DFT results

gallium nitride, nearest-neighbor Be_Ga–Mn_Ga pair, charge -1, spin 2, about Cs symmetry, nucleus: Ga with 4 N at 1.93 to 1.97 Å, 3.13 Å from the atom with the most spin, mean of 2 alike
functional: DFT-HSE06
⁶⁹Ga nuclear quadrupole coupling eQV_zz/h: -9.76 MHz
η_EFG: 0.80
Voronoi spin population of the atom: 0.012 electrons
s contribution to the site's PAW-sphere spin magnetisation: 0.003 electrons
spin-up minus spin-down p occupation in the atom's PAW sphere: 0.006 electrons
d-orbital spin population in the atom's PAW sphere: 0.002 electrons

β-gallium oxide, nearest-neighbor Ca_Ga–V_O pair, charge +2, spin 1/2, on the Ga site with 4 O at a mean 1.84 Å and the O site with 3 Ga at a mean 1.91 Å, about C1 symmetry, nucleus: Ga with 4 O at 1.81 to 1.90 Å, 1.9 Å from the atom with the most spin
functional: r2SCAN on HSE06 geometries
⁶⁹Ga nuclear quadrupole coupling eQV_zz/h: 28.2 MHz
Voronoi spin population of the atom: -0.007 electrons